Calculated properties

Compound, Symmetry, System, Theory, Remark, Result
AlGa4N3O3, Pmm2, -, r2SCAN meta-GGA, -, static permittivity 8.7
D022 TaPt3, I4/mmm, -, MACE-MPA-0 (machine-learned potential), -, lowest optical phonon at the zone centre (negative if imaginary) 88.95 cm⁻¹
BaMg3Te4, P63/mmc, -, SevenNet-0 (machine-learned potential), -, energy of formation -1.05 eV/atom
Ti2Nb3CN4, P-6m2, -, PET-OMat-S (machine-learned potential), -, shear modulus (Hill average) 139.6 GPa; Young's modulus (Hill average) 357.8 GPa; elastic constant C11 496.4 GPa; elastic constant C12 153.1 GPa; elastic constant C13 120.1 GPa; elastic constant C33 689.2 GPa
AgLi2AsS4, I-42m, -, r2SCAN meta-GGA, -, hole mass (harmonic mean over directions) 1.284 m_e
Mg2PbI6, C2/m, -, optPBE-vdW, -, hole mass (harmonic mean over directions) 1.044 m_e
SnB2TiS6, R-3, +0.5% biaxial strain in the (0001) plane, DFT-LDA, -, "energy relative to the unstrained cell 0.282 meV/atom; mean in-plane stress, positive in tension 0.582 GPa"
Ba4Tl3InBi4, Cm, -, r2SCAN+D4, doubtful: it includes the strain energy of another functional's geometry, energy of formation -0.74 eV/atom